BeMg3STe3 [No. 160]
functional: DFT-r2SCAN
electron effective mass: 0.28 mₑ

PbCd5Se6 [No. 146]
functional: DFT-PBEsol
electron effective mass: 0.18 mₑ

Ag3AsS4 [I-42m]
functional: DFT-HSE06
electron effective mass: 0.20 mₑ

CdAg2SnTe4 [I-42m]
functional: DFT-HSE06
electron effective mass: 0.07 mₑ

Hf2Sn2Se5S3 [No. 8]
functional: rVV10
remark: doubtful
electron effective mass: 0.46 mₑ

Al5P4As [No. 119]
functional: revTPSS
remark: doubtful
electron effective mass: 0.31 mₑ

MgZn2Cl6 [C2/m]
functional: rVV10
electron effective mass: 0.40 mₑ

Ba2HgP2 [No. 139]
functional: LAK
electron effective mass: 0.47 mₑ

K4CdP2 [No. 166], lattice parameters set to K4CdAs2 values
functional: DFT-PBEsol
electron effective mass: 0.25 mₑ

Be2TeS [No. 10]
functional: mBEEF
electron effective mass: 0.49 mₑ

RaSrSeTe [No. 160]
functional: DFT-HSE06
electron effective mass: 0.39 mₑ

Sn4Se5S3 [Cm]
functional: DFT-HSE06
electron effective mass: 0.35 mₑ

Sr3PtO4 [No. 139]
functional: DFT-HSE06
electron effective mass: 0.72 mₑ

Mg4TaNbN6 [No. 8]
functional: DFT-HSE06
electron effective mass: 0.85 mₑ

InGaAt6 [C2]
functional: vdW-DF-cx
remark: doubtful
electron effective mass: 0.12 mₑ

B4P2AsSb [No. 115]
functional: DFT-r2SCAN
electron effective mass: 0.30 mₑ